Simulation summary

CdI2-type SiS2 (P-3m1) was studied in r2SCAN+rVV10, where its density equals 2.79 g/cm³, its energy above competing phases equals 98 meV/atom and its cohesive energy equals 4.31 eV/atom. Experimentally, SiS2 (Ibam) has a density of 2020 kg/m³, or 2.02 g/cm³ (298 K) and a cohesive energy of 4.21 eV per atom (heats of formation). Within GGA-PBEsol, Nb2CN (P63/mmc) is found to have a shear modulus of 210 GPa and a Young's modulus of 517 GPa. Within r2SCAN+U+rVV10, TiCoYI7 (C2/m) (remark: the magnetic order is undecided) is found to have a largest atomic moment of 2.62 μB, a magnetisation of 0.03 T and a lead of parallel spins over the best other order of -20 meV per magnetic atom. Within r²SCAN, Au6Ag3Ra2 (R-3c) (no spin) is found to have a formation energy of -0.43 eV/atom. Within r²SCAN, Ir2Sc2B (C2/m) is found to have a density of 10.91 g/cm³, an energy above competing phases of 125 meV/atom, a cohesive energy of 6.60 eV/atom and a states at Fermi level of 0.45 per eV per atom. Within r²SCAN, Mo3InN5 (Cm) is found to have a net magnetic moment of 0.00 μB/atom. NiMnTi2Ge2 (Pmn21) was studied in r2SCAN+rVV10, where its formation energy equals -0.62 eV/atom. SnNiY2Se6 (P21/c) was studied in PET-OMat, harmonic, on a structure that the potential relaxed and DFT didn't, where its lowest optical phonon at Γ (negative if imaginary) by a learned potential equals 59 cm⁻¹, its highest phonon at Γ without the LO shift by a learned potential equals 234 cm⁻¹, its lowest phonon among the waves that double the cell (negative if imaginary) by a learned potential equals 39 cm⁻¹, its most imaginary phonon (negative, or 0 if there is none) by a learned potential equals 0 cm⁻¹, its top of the phonon spectrum by a learned potential equals 234 cm⁻¹ and its mean phonon frequency by a learned potential equals 127 cm⁻¹.